Computed values

compound	space group	theory	result
Sr2CuAuAl4	Amm2	DFT (r2SCAN)	average QTAIM atomic volume of Sr 20.6 Å³; average QTAIM atomic volume of Cu 27.2 Å³; average QTAIM atomic volume of Au 37.4 Å³; average QTAIM atomic volume of Al 18.4 Å³
La$_2$ScTiO$_6$	P2$_1$/c, monoclinic	r2SCAN+U	average QTAIM atomic volume of La 17.9 Å³; average QTAIM atomic volume of Sc 8.1 Å³; average QTAIM atomic volume of Ti 7.8 Å³; average QTAIM atomic volume of O 13.0 Å³
ZnSc$_4$N$_2$S	P$\bar{6}$m2, hexagonal	DFT (r2SCAN)	average QTAIM atomic volume of Zn 27.7 Å³; average QTAIM atomic volume of Sc 10.3 Å³; average QTAIM atomic volume of N 15.1 Å³; average QTAIM atomic volume of S 21.8 Å³
CaNiGa	P4/nmm, tetragonal	DFT (r2SCAN)	average QTAIM atomic volume of Ca 15.5 Å³; average QTAIM atomic volume of Ni 16.6 Å³; average QTAIM atomic volume of Ga 27.5 Å³